Within r²SCAN+rVV10, the reaction Ge2H6(g) → GeH3* + GeH3* (dissociative adsorption) at two bonded surface atoms (bare Si and bare Si) on Si(110) surface with all other surface sites capped by H (1.25 nm² cell) is found to have a zero-point correction to the activation barrier (from the adsorbed state) of -0.07 eV, a zero-point correction to the transition-state energy (relative to the separated reactants) of -0.05 eV and a zero-point correction to the adsorption energy before reaction of 0.01 eV. The etch step (*O)SiF3 + SF4(g) → *OSF3 + SiF4(g) (SF4 breaking the last Si-O back bond; once the site has reacted with 2 HF) on amorphous SiO2 with 4.1 OH per nm² (at the Si that starts bonded to F at 1.56, F at 1.57, F at 1.57 and O at 1.60 Å, whose 1.60 Å bond breaks, 1.45 nm² cell) was studied in r²SCAN+rVV10 (remark: one patch of a glass that a learned potential made; one site of one small amorphous model; the surface is metastable, as it has a lower form), where its zero-point correction to the activation barrier (from the adsorbed state) equals 0.00 eV, its zero-point correction to the transition-state energy (relative to the separated reactants) equals 0.01 eV, its zero-point correction to the adsorption energy before reaction equals 0.01 eV and its zero-point correction to the reaction energy (from the separated reactants to the separated products) equals -0.01 eV.